crystal & symmetry & method & result \\
\hline
ordered Cs$_{0.6}$Li$_{0.4}$I & Imm2, orthorhombic & r2SCAN + SOC & valence spin splitting 0.00 meV; conduction spin splitting 0.00 meV \\
Lu2MoO6 & I41/acd & r2SCAN shifted to the HSE06 gap & refractive index at long wavelengths 2.18; electronic permittivity 4.74; refractive index at 589 nm 2.24; birefringence at long wavelengths 0.092; birefringence at 589 nm 0.104; Abbe number 24 \\
NbCrGe & Pnma & r²SCAN & Neel temperature 1410 K; mean field temperature 2030 K; Curie Weiss temperature -777 K; magnon bandwidth 495 meV; fastest magnon speed 120 km/s \\
C$_8$H$_{16}$Au$_2$N$_8$Pt & P$\bar{1}$, triclinic & r2SCAN+rVV10 & energy above hull 173 meV/atom; cohesive energy 4.38 eV/atom; density 3.73 g/cm³; formation energy with spin-orbit coupling -0.057 eV/atom \\